DFT results

## Cd2GeSe4 [I-42m]
MS1 results
hole mass (harmonic mean over directions): 0.786 m_e

## PbCd4Se5 [Imm2], -4.5% axial strain in the [001] direction
mBJ results
remark: doubtful
hole mass (harmonic mean over directions): 2.880 m_e

## SiN2 [Pa-3]
SCAN+rVV10 results
remark: doubtful
hole mass (harmonic mean over directions): 0.710 m_e

## CI2Se4 [Pna21], at 6 GPa
HISS results
remark: doubtful
hole mass (harmonic mean over directions): 1.374 m_e

## C16H16N2Te4 [P-1]
r2SCAN+D3(BJ)+SOC results
remark: doubtful
hole mass (harmonic mean over directions): 2.058 m_e

## CsS3F [R3m]
LAK results
hole mass (harmonic mean over directions): 6.229 m_e

## Li3PSe4 [Pmn21]
DFT-r2SCAN results
hole mass (harmonic mean over directions): 1.167 m_e
shear modulus (Hill average): 11.32 GPa
Young's modulus (Hill average): 29.90 GPa
Poisson's ratio (Hill average): 0.321
longitudinal speed of sound in a polycrystal: 3.609 km/s

## C18H12N2O2 [P-1]
DFT (LDA) results
hole mass (harmonic mean over directions): 2.964 m_e